Calculated properties

[DFT-r2SCAN] ordered Hf0.5Zr0.5O2 [#7], H(i)–Sr(Hf), polar orthorhombic phase, Hf and Zr in alternate (001) planes, charge -1, C1 symmetry, local vibrational mode: the highest of 2, mainly a stretch of O-H: 1D anharmonic fundamental frequency along this mode = 3432 cm⁻¹, anharmonic wavenumber of the first overtone = 6676 cm⁻¹, anharmonic fundamental wavenumber with deuterium substituted for hydrogen = 2532 cm⁻¹, hydrogen-to-deuterium ratio of anharmonic vibrational wavenumbers = 1.356, relative frequency shift due to anharmonicity Δν_anh/ν_harm = -5.0 %